Simulation summary

## hydroxylated monoclinic ZrO2 (-111) facet with 4.5 μ-OH groups per nm², Si atom (bonded to 3 H and Si, and to 2 O of the surface) of intact adsorbed Si2H6, at a coverage of 0.75/nm²
r²SCAN on r²SCAN+rVV10 geometries results
remark: a bond of the surface opens
ground-state QTAIM charge of Si: 2.66 e
final-state Bader charge of Si, including the core-hole charge: 1.46 e
adsorbate Bader electron gain in the core-hole state (overstates charge transfer): 0.41

## clean InP(110) surface, Si atom (bonded to 3 C and Cl) of intact adsorbed SiMe3Cl, at a coverage of 0.68/nm²
r²SCAN on r²SCAN+rVV10 geometries results
ground-state QTAIM charge of Si: 2.79 e
final-state Bader charge of Si, including the core-hole charge: 1.84 e
adsorbate Bader electron gain in the core-hole state (overstates charge transfer): 0.14

## Ir(111)-(2×2) with 0.25 ML of O in fcc sites, Si atom (bonded to O and 3 C) of intact adsorbed SiMe3(OH), at a coverage of 0.98/nm²
r²SCAN on r²SCAN+rVV10 geometries results
ground-state QTAIM charge of Si: 2.88 e
final-state Bader charge of Si, including the core-hole charge: 2.21 e
adsorbate Bader electron gain in the core-hole state (overstates charge transfer): 0.26

## TaN(100) (cubic, clean, distorted), Si atom (bonded to 3 H and N, and to N of the surface) of intact adsorbed SiH3(NiPr2), at a coverage of 0.65/nm²
r²SCAN on r²SCAN+rVV10 geometries results
remark: the thin slab distorts; the surface is metastable, as it has a lower form; at best metastable, as a reacted form is lower
ground-state QTAIM charge of Si: 2.83 e
final-state Bader charge of Si, including the core-hole charge: 2.09 e
adsorbate Bader electron gain in the core-hole state (overstates charge transfer): 0.76

## amorphous Si3N4 (F: 4.3 nm⁻², NH: 4.3 nm⁻²), surface Si atom (bonded to 4 N, and to N of the adsorbate; 1.5 Å below the adsorbate-free surface's top heavy atom) beside intact adsorbed NH3, at a coverage of 0.86/nm²
r²SCAN on r²SCAN+rVV10 geometries results
remark: one small patch, and a learned potential made the glass; the surface is metastable, as it has a lower form
ground-state QTAIM charge of Si: 3.07 e
final-state Bader charge of Si, including the core-hole charge: 2.89 e

## clean W(110), Si atom (bonded to H, and to 3 W of the surface) of intact adsorbed SiH4, at a coverage of 0.88/nm²
r²SCAN on r²SCAN+rVV10 geometries results
remark: partly dissociated, with a bond stretched by over 18%; at best metastable, as a reacted form is lower
ground-state QTAIM charge of Si: 1.51 e
final-state Bader charge of Si, including the core-hole charge: 0.40 e
adsorbate Bader electron gain in the core-hole state (overstates charge transfer): 1.76

## clean α-Al2O3(0001), Si atom (bonded to 2 H and 2 N, and to O of the surface) of intact adsorbed SiH2(NMe2)2, at a coverage of 0.73/nm²
r²SCAN on r²SCAN+rVV10 geometries results
remark: partly dissociated, with a bond stretched by over 18%; a bond of the surface opens
ground-state QTAIM charge of Si: 2.85 e
final-state Bader charge of Si, including the core-hole charge: 2.29 e
adsorbate Bader electron gain in the core-hole state (overstates charge transfer): 0.27

## (2×2)-O_hcp/Ru(0001) at θ_O = 0.25, Si atom (in Cl3Si; bonded to 3 Cl, and to 2 Ru of the surface) of the adsorbed product of the step Si2Cl6 → SiCl3* + SiCl3* (SiCl3 = trichlorosilyl), at a coverage of 0.99/nm²
r²SCAN on r²SCAN+rVV10 geometries results
remark: the product may have lower forms
ground-state QTAIM charge of Si: 2.17 e
final-state Bader charge of Si, including the core-hole charge: 1.39 e
adsorbate Bader electron gain in the core-hole state (overstates charge transfer): 1.10